| Crystal | Space group | Method | V/N [Å³/atom] |
|---|---|---|---|
| intermetallic W4Mo | I4/m | PET-OMAD-S (machine-learned potential) | 15.6 |